First-principles data

Q: What does r2SCAN give for B3CoNb (Cmcm, orthorhombic) (nonmagnetic calculation)?
A: The mass density is 7.07 g/cm³, the cohesive energy per atom is 6.49 eV per atom and the total density of states (TDOS) at EF is 0.264 per eV per atom.